First-principles data

Compound	Space group	Method	Result
monoclinic PtSbTe4	P2/m, No. 10	r²SCAN+rVV10	unscreened plasma energy of free electrons 3.76 eV; least unscreened plasma energy over polarisations 3.25 eV; lowest plasmon 17.63 eV; plasmonic quality −ε1/ε2 at 633 nm 0.09; sunlight absorbed by an opaque piece 37 %; daylight through a 10 nm film 15 %
tetragonal TaRhPd	I4mm, No. 107	r2SCAN	unscreened plasma energy of free electrons 4.04 eV; least unscreened plasma energy over polarisations 3.45 eV; lowest plasmon 11.55 eV; sunlight absorbed by an opaque piece 49 %; daylight through a 10 nm film 24 %; width of hyperbolic range 0.00 eV
hexagonal Zr10Bi3Sb3	P-62m, No. 189	r2SCAN	unscreened plasma energy of free electrons 2.25 eV; least unscreened plasma energy over polarisations 1.29 eV; lowest plasmon 16.91 eV; plasmonic quality −ε1/ε2 at 633 nm 0.08; sunlight absorbed by an opaque piece 46 %; daylight through a 10 nm film 29 %
tetragonal YV2Ge2	I4/mmm, No. 139	r2SCAN	unscreened plasma energy of free electrons 2.90 eV; least unscreened plasma energy over polarisations 1.33 eV; lowest plasmon 17.07 eV; sunlight absorbed by an opaque piece 48 %; daylight through a 10 nm film 23 %; width of hyperbolic range 0.07 eV